First-principles data

We ran r2SCAN, at 0 K, by one route on MgAl2SiN4 in Pmn21 and found that its spontaneous polarisation is 133.2 μC/cm².